When VFeO₃ (R3, No. 146) is calculated with DFT (PBEsol), the density of states within about 0.2 eV of the Fermi level is 0.969 states/eV per atom and the largest spin moment on one atom is 3.494 μB.

We ran DFT-LDA on MoRu (P6̄m2, No. 187) (+2% strain along the [112̄0] axis, no transverse cell relaxation) and found that its density of states within about 0.2 eV of the Fermi level is 0.950 states/eV per atom and its mean Fermi velocity is 4.844 10⁵ m/s.

When HfMoCN (P3m1) is calculated with DFT (PBEsol), the density of states within about 0.2 eV of the Fermi level is 0.351 states/eV per atom and the mean Fermi velocity is 3.612 10⁵ m/s.

We ran DFT (r2SCAN) on NbNBr (Pmn2₁, No. 31) and found that its density of states within about 0.2 eV of the Fermi level is 0.416 states/eV per atom.

We ran DFT (r2SCAN) on Co₄HfZrSi₄ (C2/m, No. 12) and found that its density of states within about 0.2 eV of the Fermi level is 0.478 states/eV per atom.

We ran PBE+D3(BJ) on Ag (remark: doubtful) and found that its density of states within about 0.2 eV of the Fermi level is 0.256 states/eV per atom.

We ran rVV10 on Pb₂Ge₂Se₃Te₃ (Cm, No. 8) (lattice parameters set to Pb₂Si₂Se₃Te₃ values) and found that its density of states within about 0.2 eV of the Fermi level is 0.523 states/eV per atom.

When MoReS₄ (P6̄m2, No. 187) is calculated with r2SCAN+rVV10, the density of states within about 0.2 eV of the Fermi level is 0.400 states/eV per atom, the spin polarisation near the Fermi level is 59.24 % and the largest spin moment on one atom is 0.747 μB.